collapsed tetragonal CaFe2As2, no spin; r2SCAN meta-GGA; volume: 16.2 Å³ per atom
Cs2AuI7 in I4/mmm; r²SCAN+rVV10; density: 4.89 g/cm³; cohesive energy: 2.32 eV/atom
CaMn2O4 in Cmcm; r²SCAN+U+rVV10; density: 4.81 g/cm³; vs experiment: CaMn2O4 (marokite, Pbcm): density 4.63 g/cm³ (single crystal, X-ray density)
Mn3Co3As2S in P-62m; DFT (PBE); density: 7.90 g/cm³; energy above competing phases: 76 meV/atom; cohesive energy: 4.20 eV/atom; states at Fermi level: 0.46 per eV per atom
orthorhombic La2CuO4, double counting: following, kelvin: 600; PBEsol+DMFT at 600 K, paramagnetic; paramagnet's largest lasting local moment along one axis by DMFT: 0.8 μB; largest instantaneous local moment along one axis by DMFT: 0.92 μB
MgFeCo2 in Fm-3m; r2SCAN meta-GGA; volume: 12.2 Å³ per atom
Li2WSiO6 in R3; r2SCAN meta-GGA; density: 6.01 g/cm³; energy above competing phases: 104 meV/atom; cohesive energy: 5.78 eV/atom
FrAuO2 in Cmcm; r2SCAN meta-GGA; electronic permittivity by r2SCAN: 3.43